1. RuAl (Pm-3m, No. 221), zinc replacing aluminum (Zn_Al): LAK + defect scattering theory (remark: not checked against measurements) residual resistivity in the dilute limit 1.96 μΩ cm per at.%
2. Ir (Fm-3m), step along [011] on the (100) surface, unreconstructed, one layer high, from the vicinal (7 -1 1) surface with terraces 9.5 Å wide: r²SCAN+rVV10 on rescaled PBEsol geometries (remark: this method missed its lab check) step formation energy per period 197 meV, step formation energy per length 72.5 meV/Å
3. gas-phase reaction AsH2(OMe) → AsH + MeOH: r²SCAN-D4//PBE0-D3(BJ) (remark: not checked against measurements; the products need a change of spin) activation enthalpy at 298 K (one step) 200.5 kJ/mol
4. displacement of one H2O from aqueous [Cr(H2O)6]³⁺ by Cl⁻ to form [CrCl(H2O)5]²⁺: ωB97M-V/SMD//B3LYP-D4 with no outer waters (remark: this method missed its lab check; the method's mean absolute error on like measurements is 8.1 log units) log10 of the binding constant at 25 °C 11.4, standard Gibbs energy of reaction at 25 °C -65.0 kJ/mol
5. molecular H2 at an interstitial site in a-In2O3, averaged over void-adjacent sites: HSE06 (relaxed in HSE06) + transition-state theory with r²SCAN prefactors (remark: a learned potential made the glass; not checked against measurements) log10 of the lowest-barrier hop's rate per second (charge 0, from H2 to one H on metal and a hydroxyl, at 100 °C) 7.9, log10 of the lowest-barrier hop's rate per second (charge 0, from H2 to one H on metal and a hydroxyl, at 250 °C) 9.1, log10 of the lowest-barrier hop's rate per second (charge 0, from H2 to one H on metal and a hydroxyl, at 400 °C) 9.7
6. I atom transfer from adsorbed SiCl2I to the Si-terminated NiSi2(111) surface, leaving SiCl2*: rev-vdW-DF2 (remark: not checked against measurements) reaction energy (each species adsorbed separately) -0.02 eV
7. added La atom in a-SiOCN (11% H), charge state 0, averaged over the lowest-energy site in each cell: DD-PBE0 on r²SCAN geometries (remark: not checked against measurements; the glass is a bond-switching model; charge or spin leaves the guest in some cells) solution energy (against a free La atom) -5.08 eV
8. gas-phase dissociative electron attachment e⁻ + CH3CO → CMe⁻ + O, parent molecule: acetyl radical: ωB97M-V//ωB97X-D3(BJ) (remark: not checked against measurements) thermochemical threshold energy at 0 K 7.33 eV
9. [Ru(H2O)6]³⁺(aq) + C6H12NO4⁻(aq) ⇌ [Ru(C6H12NO4)(H2O)2]²⁺(aq) + 4 H2O, ligand, in any protonation state: bicinate: LC-ωPBE-D3(BJ)/SMD//B3LYP-D4 with no outer waters (remark: the same calculation in ωB97M-V/SMD missed its lab check; the method's mean absolute error on like measurements is 8.8 log units) log10 of the binding constant at 25 °C 34.1
10. dissociative electron attachment to gas-phase Mg(SiH3)2 forming SiH3⁻ and Mg(SiH3): ωB97M-V//ωB97X-D3(BJ) (remark: not checked against measurements) thermochemical threshold energy at 0 K 1.11 eV
11. gaseous SnCl4(thf), thf: tetrahydrofuran: PBE0-D3(BJ) shortest Sn-Cl distance (centre to ligand) 2.313 Å, longest Sn-Cl distance (centre to ligand) 2.326 Å, Sn-O distance (centre to ligand) 2.364 Å, intrinsic atomic orbital charge on the central Sn 1.31 e, Bader charge on the central Sn 2.14 e
12. acetic acid adsorbed on fluorinated anatase TiO2(101), with 5.2 terminal F and 5.2 bridging F per nm², molecular adsorbate, areal density 0.86 nm⁻²: r²SCAN+rVV10 (remark: not checked against measurements) adsorption energy (negative if bound) -0.72 eV
13. monoclinic HfO2 (P21/c), Ir on Hf's site, charge -3, atom: Ir with 4 O at 2.01 to 2.08 Å and 1 Hf at 2.66 Å, part of the defect: DFT-r2SCAN Bader charge of Ir (ground state) 0.56 e
14. quartz (SiO2) (P3221, No. 154), phosphorus replacing silicon (P_Si), charge 0, spin 1/2, about C2 symmetry, nucleus: Si with 4 O at 1.60 to 1.63 Å, 3.06 Å from the atom with the most spin, mean of 2 alike: PBEsol on HSE06 geometries (remark: this charge is never the stable one) net spin on the atom (in its Voronoi cell) 0.002 electrons
15. NH2/H-terminated Si(100)-(2×1) (one of each per dimer, all NH2 on the same side of the dimer row), O atom (in C5H8O2; bonded to C, and to Si of the surface; accepting an H bond from O) of reacted acetylacetone (enol) (inserted into a surface Si-Si bond), 0.85 nm⁻² coverage: r²SCAN ΔSCF on r²SCAN+rVV10 geometries (remark: not checked against measurements; other products may be lower) core-level O 1s binding-energy shift (relative to O bonded to C in gaseous Hacac) -1.31 eV, initial-state part of the O 1s shift (relative to O bonded to C in gaseous Hacac) 0.55 eV, final-state (screening) part of the O 1s shift (relative to O bonded to C in gaseous Hacac) -1.86 eV
16. gas-phase reaction CrCp(CO)2(NO) → CrCp(CO)(NO) + CO: PBE0-D3(BJ) (remark: this method missed its lab check; a ground state's spin is unsure) bond dissociation enthalpy at 298 K 149.1 kJ/mol, reaction entropy at 298 K and 1 bar 176 J/(mol K)